Simulation summary

HSE06 gives CuHfSc₂ (P4/mmm) ([001] axis strained uniaxially by +1%) a lowest ω_opt(Γ) (< 0 if imaginary) of 63.03 cm⁻¹.
HSE06 predicts that ZnRuGa (Pmmm) has a lowest ω_opt(Γ) (< 0 if imaginary) of 117.0 cm⁻¹.
N12 predicts that vacancy-ordered double perovskite ZrCs₂Br₆ has a lowest ω_opt(Γ) (< 0 if imaginary) of 17.99 cm⁻¹, an average electronic part of the relative permittivity of 3.163, an isotropically averaged refractive index n(λ → ∞) of 1.778 and an extraordinary minus ordinary refractive index of 0.000.
LDA gives GeS (R3̄m) a lowest ω_opt(Γ) (< 0 if imaginary) of 89.15 cm⁻¹.
r2SCAN gives InPtRh₂ (P4/mmm) a lowest ω_opt(Γ) (< 0 if imaginary) of 114.5 cm⁻¹, a 300 K lattice-scattering resistivity in the basal plane of 11.52 μΩ·cm, a c-axis electron-phonon resistivity at 300 K of 8.979 μΩ·cm, an electron-phonon interaction constant lambda of 0.287 and an electronic MFP λe (T = 300 K) of 9.245 nm.
PBEsol predicts that In3NSb2 (P3m1) has a lowest ω_opt(Γ) (< 0 if imaginary) of 25.49 cm⁻¹.
HISS gives GaSbNP (P3m1) a lowest ω_opt(Γ) (< 0 if imaginary) of 42.64 cm⁻¹.
r2SCAN predicts that GaAgSe₂O₈ (C2/m) (ε_biax = -1% in the (001) plane) has a lowest ω_opt(Γ) (< 0 if imaginary) of 48.36 cm⁻¹, an average electronic part of the relative permittivity of 3.306 and an isotropically averaged refractive index n(λ → ∞) of 1.818.
HSE06 gives CdZn₃Cu₂Ru₂ (Fmmm) (ε_biax = +2% in the (001) plane) a lowest ω_opt(Γ) (< 0 if imaginary) of 60.82 cm⁻¹.
r2SCAN predicts that Co2Si (Fm-3m) (on the lattice of Ir2Si) has a lowest ω_opt(Γ) (< 0 if imaginary) of 123.9 cm⁻¹.
r2SCAN predicts that Sc₃As₂ (R3̄m) has a lowest ω_opt(Γ) (< 0 if imaginary) of 98.29 cm⁻¹.
r²SCAN+D4 predicts that pyrite-type ZnO₂ (ε_biax = +0.5% in the (110) plane) has a lowest ω_opt(Γ) (< 0 if imaginary) of 131.1 cm⁻¹, an average electronic part of the relative permittivity of 3.793 and an isotropically averaged refractive index n(λ → ∞) of 1.948.
PET-OMat-S (machine-learned potential) gives Zn₂Ca₂S₃Se (Pm) a lowest ω_opt(Γ) (< 0 if imaginary) of 43.67 cm⁻¹.
PBEsol predicts that AlGa₃Sb₄ (P4̄3m) (at p = 4 GPa) has a lowest ω_opt(Γ) (< 0 if imaginary) of 36.54 cm⁻¹, an average lattice thermal conductivity at 300 K of 24.15 W/(m·K) and an average κL at 300 K (isotopically pure) of 24.72 W/(m·K).
PBEsol gives Co4Al3Si (P4/mmm) a lowest ω_opt(Γ) (< 0 if imaginary) of 127.0 cm⁻¹.
PET-OMAD-S (machine-learned potential) gives Pt₂TiYCa (I4̄m2) a lowest ω_opt(Γ) (< 0 if imaginary) of 67.88 cm⁻¹.
r2SCAN gives η-AuSn4 (Ccce) (-1.6% uniaxial strain along [001]) a lowest ω_opt(Γ) (< 0 if imaginary) of 33.00 cm⁻¹.
PBEsol predicts that Al₃In₃P₂As₄ (P3m1) has a lowest ω_opt(Γ) (< 0 if imaginary) of 31.40 cm⁻¹.
HSE06 predicts that Cd₂Rh₃Nb (P4/mmm) has a lowest ω_opt(Γ) (< 0 if imaginary) of 88.53 cm⁻¹.
HSE06 gives CuPt₂Sc (I4/mmm) a lowest ω_opt(Γ) (< 0 if imaginary) of 111.7 cm⁻¹.
GFN1-xTB (tight binding) gives B₄P₃N (Imm2) ((010)-plane biaxial strain: +3%, cell clamped out of plane) a lowest ω_opt(Γ) (< 0 if imaginary) of -158.3 cm⁻¹.
HSE06 gives AlPd₂Nb (P4/mmm) a lowest ω_opt(Γ) (< 0 if imaginary) of 114.3 cm⁻¹.
PBEsol gives Hf2Ti2O (P-3m1) a lowest ω_opt(Γ) (< 0 if imaginary) of 74.23 cm⁻¹.
PBEsol gives Mg₂CaBa (P4/mmm) (cell parameters taken from BaSrMg₂) a lowest ω_opt(Γ) (< 0 if imaginary) of 34.96 cm⁻¹.